First-principles data

At the r²SCAN level, Mn substituting for Co in CoNiB (space group Ima2) (25% Mn) shows a DOS near EF (about ±0.4 eV) of 0.656 states/eV per atom, a spin polarisation of the electronic states near the Fermi level of -47.17 %, a M_tot per cell of 8.167 Bohr magnetons and a maximum local spin moment of 3.125 Bohr magnetons. At the MACE-MPA-0 (machine-learned potential) level, Cu2Co (space group C2/m) (remark: without LO-TO splitting) shows a highest optical phonon frequency at Γ of 247 cm-1.